Calculations on tetragonal Fe1 In1 O4 (I4_1md) (lattice fixed to that of FeAlO4) with PBEsol yield a maximum spin magnetic moment on a single atom of 1.814 μB. With TM, we obtain for orthorhombic As1 B1 Mn1 O1 (Pmc2_1) a maximum spin magnetic moment on a single atom of 3.527 μB.